Simulation summary

| Formula | Space group | Method | Result | experimental value |
|---|---|---|---|---|
| C10H10N2 | Fdd2 | r2SCAN+rVV10 shifted to the HSE06 gap | n∞ 1.84; high-frequency dielectric constant 3.38; 589 nm refractive index 1.91; birefringence in the long-wavelength limit 0.557; optical birefringence at 589 nm 0.660; Abbe's number 16 | - |
| Ga2CoBr6Cl2 | C2/m | r2SCAN+U+rVV10 shifted to the HSE06 gap | n∞ 1.86; high-frequency dielectric constant 3.45; 589 nm refractive index 1.90; birefringence in the long-wavelength limit 0.062; optical birefringence at 589 nm 0.067; Abbe's number 28 | - |
| BiPb2LiTe4 | P2/m | r2SCAN+rVV10 shifted to the HSE06 gap | n∞ 5.09; high-frequency dielectric constant 25.9; 589 nm refractive index 4.40; birefringence in the long-wavelength limit 0.302; optical birefringence at 589 nm 0.859; direct absorption onset at α = 1 μm⁻¹ 0.82 eV | - |
| sulfur (S) | C2 | r2SCAN+rVV10 shifted to the HSE06 gap | n∞ 2.30; high-frequency dielectric constant 5.28; 589 nm refractive index 2.44; birefringence in the long-wavelength limit 0.635; optical birefringence at 589 nm 0.789; Abbe's number 11 | S (rhombic, Fddd): size of the birefringence 0.29 (at 589 nm); S (α, orthorhombic, Fddd): refractive index 2.0377 (at 589 nm, orthorhombic) |
| BaAu2GeTe2S2 | C2 | r2SCAN+rVV10 shifted to the HSE06 gap | n∞ 2.85; high-frequency dielectric constant 8.13; 589 nm refractive index 3.33; birefringence in the long-wavelength limit 0.285; optical birefringence at 589 nm 0.423; direct absorption onset at α = 1 μm⁻¹ 1.51 eV | - |
| Zr2ON2 | P1 | r2SCAN shifted to the HSE06 gap | n∞ 2.56; high-frequency dielectric constant 6.57; 589 nm refractive index 2.69; birefringence in the long-wavelength limit 0.041; optical birefringence at 589 nm 0.054; Abbe's number 16 | - |
| Al2TlKCl8 | R-3 | r2SCAN shifted to the HSE06 gap + SOC | n∞ 1.69; high-frequency dielectric constant 2.86; 589 nm refractive index 1.72; birefringence in the long-wavelength limit 0.012; optical birefringence at 589 nm 0.013; Abbe's number 40 | - |
| ZrNa2I6 | R-3 | r2SCAN+rVV10 shifted to the HSE06 gap | n∞ 2.17; high-frequency dielectric constant 4.69; 589 nm refractive index 2.37; birefringence in the long-wavelength limit 0.028; optical birefringence at 589 nm 0.061; direct absorption onset at α = 1 μm⁻¹ 2.73 eV | - |